Calculated properties

When a V_Ga–H complex near the a-HfO2/a-InGaZnO4 interface (1.0 Å deep in a-InGaZnO4, measured from interface 1) is calculated with r2SCAN (remark: one site in one model; includes a wider rearrangement of the stack; an unsure charge correction; its depth differs with its charge; not checked against measurements), the binding energy (positive if bound) relative to interstitial H 5.8 Å into the amorphous InGaZnO4 (Fermi level at mid-gap of amorphous InGaZnO4) is 0.25 eV.